Computed values

SevenNet-0 (machine-learned potential) run on ZnSrTeO5 (C2/c, No. 15) (remark: doubtful: the cell is unstable against strain in DFT) finished: bulk modulus B = 85 GPa
rSCAN run on GeSSe (I212121, No. 24) (remark: doubtful) finished: directional harmonic mean hole mass ⟨1/m_h*⟩⁻¹ = 1.306 m₀
HSE06 run on MoZr3 (Immm, No. 71) finished: wavenumber of the lowest-lying optical phonon at the Brillouin zone centre (negative if imaginary) = -30.64 1/cm
PBEsol run on PdWSi2 (P4/mmm, No. 123) finished: direction-averaged ρλ = 11.45 10⁻¹⁶ Ω m², ρλ perpendicular to the c-axis = 9.440 10⁻¹⁶ Ω m², product of resistivity and electron mean free path along the c direction = 19.91 10⁻¹⁶ Ω m², VRH Poisson's ratio = 0.412, polycrystalline longitudinal sound velocity = 4.980 km/s, polycrystalline shear wave velocity = 1.925 km/s
HSEsol+SOC run on hexagonal SnPt (remark: without LO-TO splitting) finished: highest phonon wavenumber at q = 0 (without LO–TO splitting) = 202 1/cm
HSE06+D3(BJ) run on Zn4Br7Cl (Fmm2, No. 42) finished: max. Γ phonon freq. (computed cell) = 276.3 1/cm, mixing enthalpy with respect to P42/nmc ZnCl2 and P42/nmc ZnBr2 = 1.733 meV atom⁻¹
AM05 run on CuPtRhTa (F-43m, No. 216) finished: calculated band gap = 0.00 eV
HSE06 run on Cu3Rh2Ba (P6/mmm, No. 191) finished: E_form = -0.04 eV per atom
PET-OMat-S (machine-learned potential) run on SnAl3Pd2 (Pn-3m, No. 224) finished: average volume per atom = 19.0 Å³/atom
r2SCAN+rVV10 run on MoHfS3Te (P3m1, No. 156), (0001) plane strained biaxially by +1.6% finished: electronic DOS in a window of about ±0.2 eV centered on the Fermi energy = 0.322 states/eV per atom, E_strain = 7.210 meV atom⁻¹, ⟨σ_∥⟩ (tension positive) = 3.233 GPa
revTPSS run on In3AlP3Bi (R3m, No. 160) (remark: doubtful: it includes the strain energy of another functional's geometry) finished: E_form = -0.08 eV per atom
MVS run on ZnAg2GeS2Se2 (Fmm2, No. 42) (remark: doubtful) finished: directional harmonic mean hole mass ⟨1/m_h*⟩⁻¹ = 0.830 m₀